compound; space group; system; theory; volume [Å³ per atom]
orthorhombic AgInSTe; I212121, orthorhombic; -; MACE-MPA-0+D3(BJ) (machine-learned potential); 28.5
Tl2AgIrCl6; P-3m1; -; PET-OMat-S (machine-learned potential); 30.1
trigonal YSc3In2N6; P3m1, trigonal; (10-10)-plane biaxial strain: +3%; GGA-PBEsol; 12.7
trigonal In5AlP3As3; P3m1, trigonal; -; r²SCAN; 26.1
monoclinic Ba4RhAsBrCl; P2/m, monoclinic; -; optB86b-vdW; 34.9
tetragonal Cd9Li; P4/mmm, tetragonal; -; GGA-PBEsol; 20.2
orthorhombic TaW2; Cmcm, orthorhombic; -; HSEsol+SOC; 16.2
orthorhombic Sc9Hf2Zr; Immm, orthorhombic; -0.75% axial strain in the [010] direction; HSE06; 24.3
orthorhombic CsBi2F7; Cmmm, orthorhombic; +0.75% axial strain in the [001] direction; PET-MAD-S 1.6 (machine-learned potential); 19.8
NaCaP; F-43m; -; LDA; 24.7
Mg3ZnO4; P3m1; -2% uniaxial strain along [0001]; GGA-PBEsol; 11.8
tetragonal Mo2IrRh; P4/mmm, tetragonal; (001)-plane biaxial strain: +1.6%; optB88-vdW; 15.2
orthorhombic ordered Ge0.5Sn0.5S; Amm2, orthorhombic; -; rVV10; 23.4
hexagonal ScAgGa; P-6m2, hexagonal; +1.5% axial strain in the [1-100] direction; r²SCAN; 18.5
GaAl5SbAs5; P3m1; -; SevenNet-0 (machine-learned potential); 24.6
tetragonal Ge2N2S; I4/mmm, tetragonal; -; r²SCAN; 15.6